compound, case, functional, remark, result
free pair of neutral oxygen and strontium atoms, "lowest electronic state found, relative to the separate atoms", scalar-relativistic MP2, not checked against measurements, interaction energy (0.45 Å apart) 868.2 eV; interaction energy (0.5 Å apart) 646.7 eV; interaction energy (0.6 Å apart) 376.9 eV; interaction energy (0.7 Å apart) 221.4 eV; interaction energy (0.8 Å apart) 128.2 eV; interaction energy (0.9 Å apart) 73.77 eV
the gas-phase dissociative ionization e⁻ + MoO2Et → Mo(O)Et + O⁺ + 2 e⁻, -, B2GP-PLYP-D3(BJ)//ωB97X-D3(BJ), not checked against measurements, thermochemical threshold energy at 0 K 20.68 eV
"PhSH adsorbed on Ru(0001), with a quarter layer of O in hcp hollows (2×2)", "coverage 0.99 per nm², intact", rev-vdW-DF2, "at best metastable, as a reacted form is lower in r2SCAN+rVV10", shortest bond from adsorbate S to surface Ru 2.42 Å
CF₄ adsorbed on bare rutile-phase SnO₂(110), "coverage 0.78 per nm², intact", r2SCAN+rVV10, -, deformation energy of the surface 0.01 eV; deformation energy of the adsorbate 0.03 eV; interaction energy of the deformed adsorbate and surface -0.51 eV; nonlocal dispersion term of the adsorption energy -0.24 eV; zero-point energy change on adsorption 0.02 eV; highest harmonic wavenumber of the adsorbate 1307 cm-1
"layered hexagonal Al₀.₈₃Sc₀.₁₇N alloyed with Gd (2.08% of the cation sublattice), flat layers imposed", "stress-free, one quasi-random Al39Sc8GdN48 cell", PBEsol, the same calculation in HSE06 missed its lab check; 4f levels left out, calculated band gap (counting any defect levels) 2.13 eV
gaseous Ru(Me-amd)⁺, "triplet, cation of: (N,N'-dimethylacetamidinato)ruthenium", PBE0-D3(BJ)//ωB97X-D3(BJ), "the singlet is spin-contaminated, so the true gap is probably about twice this", electronic energy of the singlet relative to the triplet 0.31 eV
free pair of neutral arsenic and tin atoms, "lowest electronic state found, head-on collision, by centre-of-mass energy", scalar-relativistic PBE0, not checked against measurements, distance of closest approach (at 1000 eV) 0.655 Å; distance of closest approach (at 3000 eV) 0.4661 Å
bare Mo(110) surface, "reaction MoO2Br2 → MoO2Br* + Br* at a full inhibitor layer of acetic acid (bound by AcOH → C2H3O* + O* + ½ H2; 3.9 per nm²), less one molecule per cell,, 1.54 nm² cell, gas at 10 Pa", transition-state theory on r2SCAN+rVV10, not checked against measurements; an unconfirmed saddle; with estimated vibrations, "Arrhenius activation energy of the reaction from the adsorbed state (400 °C) 0.65 eV; log10 of the prefactor of the reaction from the adsorbed state in s⁻¹ (400 °C) 13.2; log10 of the rate constant of the reaction from the adsorbed state in s⁻¹ (400 °C) 8.4; log10 of the reverse rate constant in s⁻¹ (400 °C) 7.2; log10 of the forward rate per site in s⁻¹, ignoring the reverse reaction (400 °C) 4.1"
monocation [MnCl₂(H₂O)₄]⁺ in water solution, "octahedral, quintet", ωB97M-V/SMD//B3LYP-D4 with no outer waters, -, HOMO energy -10.965 eV; LUMO energy (may be a diffuse state) -2.759 eV; continuum solvation energy -311.8 kJ/mol; dipole moment (about the center of mass) 4.62 D
amorphous In-Ga-Zn oxide (In:Ga:Zn = 2:1:1), "In atom (bonded to 6 O at 2.04 to 2.58 Å), defect-free, quenched sample 5", r²SCAN, "such values missed their lab check, which had only other elements; a learned potential made the glass", quadrupole coupling C_Q of ¹¹⁵In -201 MHz; field-gradient asymmetry η 0.54
gas-phase ligand exchange RuCp2 + Al(CH3)3 → Ru(CH3)Cp + Al(CH3)2Cp, -, PW6B95-D3(BJ)//ωB97X-D3(BJ), not checked against measurements, reaction enthalpy at 298 K 293.8 kJ/mol
gaseous SiCl4(NHMe2), name: tetrachloro(dimethylamine)silicon, ωB97X-D3(BJ), -, largest Cl-Si-N angle 179 degrees
wurtzite GaN with 16.7% Zn and 16.7% Sn on the cation sublattice, "stress-free, one quasi-random Ga32Zn8Sn8N48 cell", PBEsol, "not checked against measurements; the gap is narrow, which makes responses unsure", static permittivity perpendicular to c (at fixed strain) 12.19; static permittivity along c (at fixed strain) 13.44
"CH₂CNH on Ni-terminated δ-Ni₂Si(100), indexed with b < a < c", -, rev-vdW-DF2, this method missed its lab check on binding energies, harmonic free energy of adsorption at 10 Pa (200 °C) -0.67 eV; harmonic free energy of adsorption at 10 Pa (300 °C) -0.39 eV; harmonic free energy of adsorption at 10 Pa (400 °C) -0.12 eV
tetragonal (P42/nmc) Hf0.5Zr0.5O2 with Ga on 6.25% of the cation sites and compensating vacancies on 1.56% of the O sites, "stress-free, one quasi-random Hf15Zr15Ga2O63 cell", r2SCAN+rVV10, -, effective coordination number of Ga 4.0; mean bond length of Ga 1.891 Å; effective coordination number of Hf 6.4; mean bond length of Hf 2.127 Å; effective coordination number of Zr 6.6; mean bond length of Zr 2.149 Å
low-cristobalite SiO₂(101) with 4.9 single silanol groups per square nanometre, "reaction O-AlMe2* + N2H4 → O-AlMe(NHNH2)* + CH4 (co-reactant's ligand exchange; following O-H* + AlMe3 → O-AlMe2* + CH4; the grafted Al is bonded to one O and one OH of the surface), 1.63 nm² cell", transition-state theory on r2SCAN+rVV10, this method missed its lab check on barriers, "log10 of the rate constant of crossing the barrier in s⁻¹ (from the adsorbed state, 100 °C) 2.4; log10 of the rate constant of crossing the barrier in s⁻¹ (from the adsorbed state, 200 °C) 4.4; log10 of the rate constant of crossing the barrier in s⁻¹ (from the adsorbed state, 300 °C) 5.7; log10 of the rate constant of crossing the barrier in s⁻¹ (from the adsorbed state, 400 °C) 6.6"